According to r²SCAN+rVV10, Mo$_{4}$CrO$_{15}$ (No. 8) has a computed minimum vertical gap between the valence and conduction bands of 1.87 eV.

According to HSE, ordered Cs$_{0.8}$Rb$_{0.2}$Au (No. 123) has a computed minimum vertical gap between the valence and conduction bands of 1.75 eV and a computed SOC-corrected band gap of 0.94 eV.

According to r²SCAN, Sc2TcO5 (C2/c) has a computed minimum vertical gap between the valence and conduction bands of 1.87 eV.

According to r²SCAN, Ba2GeO3 (Pm) has a computed minimum vertical gap between the valence and conduction bands of 1.40 eV.

At the r²SCAN level, Ba2Sr2BeO5 (P-3m1) shows a computed minimum vertical gap between the valence and conduction bands of 3.36 eV.

According to r²SCAN, GaMg$_{2}$LaO$_{5}$ (No. 63) has a computed minimum vertical gap between the valence and conduction bands of 3.17 eV.

At the r²SCAN+rVV10 level, ordered MgSe$_{0.6}$S$_{0.4}$ (No. 2) shows a computed minimum vertical gap between the valence and conduction bands of 2.68 eV.

According to r²SCAN, KSb (No. 14) has a computed minimum vertical gap between the valence and conduction bands of 0.95 eV. When KSb (P21/c) is measured, the band gap is 0.9 eV.

According to HSE, KF$_{3}$ (No. 140) has a computed minimum vertical gap between the valence and conduction bands of 4.82 eV and a theoretical density of 2.42 g cm⁻³.

According to r²SCAN+U, Sr$_{3}$NiO$_{5}$ (No. 25) has a computed minimum vertical gap between the valence and conduction bands of 1.39 eV.

At the r²SCAN+U level, VNb$_{2}$O$_{5}$ (No. 1) shows a computed minimum vertical gap between the valence and conduction bands of 0.46 eV.

At the HSE level, VMg$_{4}$O$_{5}$ (No. 139) shows a computed minimum vertical gap between the valence and conduction bands of 3.82 eV.

According to r²SCAN+U, Cs3FeI5F (Pc) has a computed minimum vertical gap between the valence and conduction bands of 1.13 eV.

According to r²SCAN+rVV10, Ta$_{2}$TiO$_{7}$ (No. 62) has a computed minimum vertical gap between the valence and conduction bands of 2.78 eV.

At the HSEsol level, Rb2PaCl6 (Fm-3m) shows a computed minimum vertical gap between the valence and conduction bands of 3.27 eV, a computed SOC-corrected band gap of 3.08 eV, a theoretical density of 3.56 g cm⁻³ and an energy relative to competing phases of 17 meV atom⁻¹.

At the r²SCAN level, NaBH$_{4}$ (No. 137) shows a computed minimum vertical gap between the valence and conduction bands of 6.89 eV.

According to HSE, NaK$_{6}$CsGe$_{4}$Si$_{4}$ (No. 61) has a computed minimum vertical gap between the valence and conduction bands of 2.22 eV and a computed SOC-corrected band gap of 2.20 eV.

According to r²SCAN, NiCa$_{2}$LiN$_{2}$ (No. 136) has a computed minimum vertical gap between the valence and conduction bands of 0.23 eV.

According to r²SCAN+rVV10, BaCl$_{2}$ (No. 141) has a computed minimum vertical gap between the valence and conduction bands of 6.02 eV.

According to r²SCAN+U, MgCuO₂ (C2/m, no. 12) has a computed minimum vertical gap between the valence and conduction bands of 2.42 eV.

According to r²SCAN, Mo$_{3}$Y$_{2}$N$_{6}$ (No. 193) has a computed minimum vertical gap between the valence and conduction bands of 0.25 eV.

At the HSE level, ThVO4 (P21/c) shows a computed minimum vertical gap between the valence and conduction bands of 2.65 eV, a theoretical density of 7.39 g cm⁻³ and an energy relative to competing phases of 73 meV atom⁻¹.

According to r²SCAN, SiO (P2221) has a computed minimum vertical gap between the valence and conduction bands of 1.41 eV.

At the HSE level, Ga$_{2}$GeSi$_{2}$Te$_{3}$ (No. 164) shows a computed minimum vertical gap between the valence and conduction bands of 0.89 eV and a computed SOC-corrected band gap of 0.38 eV.